Computed values

We ran r²SCAN-L on NbTiC2 (P4/mmm) and found that its density of states within about 0.2 eV of the Fermi level is 0.326 states/eV per atom and its mean Fermi velocity is 6.207 10⁵ m/s. When Cs3FI2 (P-3m1) is calculated with DFT-PBEsol (remark: doubtful: two programs disagree under PBEsol; without LO-TO splitting), the highest zone-center phonon frequency is 128 cm⁻¹. We ran OFR2 on Zr3Rh2PdAl3 (P-62m) and found that its volume is 17.1 Å³ per atom. We ran DFT-HSE06 on Nb3WSn2 (Amm2) and found that its bulk modulus is 183 GPa. We ran DFT-PBEsol on Sr2MnO2Cl2 (I4/mmm) (-1.6% axial strain in the [001] direction) and found that its volume is 17.4 Å³ per atom. We ran DFT-HSE06 on MoNiAu2 (P4mm) and found that its density of states within about 0.2 eV of the Fermi level is 0.574 states/eV per atom and its mean Fermi velocity is 4.819 10⁵ m/s. When In2Ga3P2As3 (Imm2) is calculated with DFT (LDA) (remark: doubtful: the gap is so narrow that the bands may be crossed or inverted), the calculated smallest direct gap is 0.098 eV. When La2SeSHF (P3m1) (superlattice with a 1 + 1 repeat) is calculated with DFT-PBEsol, the hole mass (harmonic mean over directions) is 1.274 m_e, the shear modulus (Hill average) is 50.31 GPa, the Young's modulus (Hill average) is 126.5 GPa, the highest zone-centre vibration of the computed cell is 981.5 cm⁻¹, the Poisson's ratio (Hill average) is 0.258 and the longitudinal speed of sound in a polycrystal is 5.078 km/s. We ran DFT-HSE06 on Zn2Cd4SeTe5 (P3m1) (+3% biaxial strain in the (0001) plane) and found that its volume is 33.4 Å³ per atom. We ran DFT-r2SCAN on Sr3Ta2O8 (R-3m) (remark: without LO-TO splitting) and found that its highest zone-center phonon frequency is 902 cm⁻¹. When Nb2V3Al (R-3m) (biaxial ε_∥ = +1.2%, (11-20) plane) is calculated with HSE12s, the volume is 15.1 Å³ per atom. When SiP (R3m) is calculated with PET-OMat-S (machine-learned potential) (remark: doubtful: it includes the strain energy of another functional's geometry), the formation energy is -0.15 eV per atom. In experiments on SiP (Cmc21), the formation enthalpy is -61.9 kJ/mol (298 K). When ScInGa2N4 (R-3m) (biaxial ε_∥ = +1.2%, (0001) plane) is calculated with DFT-HSE06, the calculated smallest direct gap is 2.923 eV. When Al4BSb5 (R3m) is calculated with SevenNet-0 (machine-learned potential), the elastic constant C44 is 14.18 GPa, the Poisson's ratio (Hill average) is 0.353, the Vickers hardness (empirical estimate) is 2.482 GPa, the longitudinal speed of sound in a polycrystal is 4.069 km/s, the transverse speed of sound in a polycrystal is 1.937 km/s and the elastic Debye temperature is 214.7 K. We ran DFT-PBEsol on NbGaBr6 (R-3) and found that its hole mass (harmonic mean over directions) is 0.879 m_e, its shear modulus (Hill average) is 8.69 GPa, its Young's modulus (Hill average) is 21.21 GPa, its elastic constant C11 is 23.80 GPa and its elastic constant C12 is 4.68 GPa. We ran DFT (LDA) on beta-MoB (Cmcm) (under biaxial strain of +1% in the (010) plane, other dimensions fixed) and found that its density of states within about 0.2 eV of the Fermi level is 0.449 states/eV per atom, its mean Fermi velocity is 5.839 10⁵ m/s, its energy relative to the unstrained cell is 4.631 meV/atom and its mean in-plane stress, positive in tension is 7.516 GPa.